Computed values

[r2SCAN] niobium (Nb) [Im-3m], La_Nb at the unstable stacking fault along the 1/2[1-11] slip path on (110) (remark: not checked against measurements): E_seg at the site nearest the fault plane, negative for binding = -0.466 eV, change in fault energy per 1% of sites, estimated for a dilute random solid solution = -7.9 mJ/m²
[LAK on r2SCAN geometries] amorphous indium gallium oxide with an atomic In:Ga ratio of 2:1, In atom (bonded to 6 O at 2.07 to 2.62 Å), defect-free, quenched sample 1 (remark: such values missed their lab check, which had only other elements; a learned potential made the glass): quadrupole coupling constant C_Q of ¹¹⁵In = 264 MHz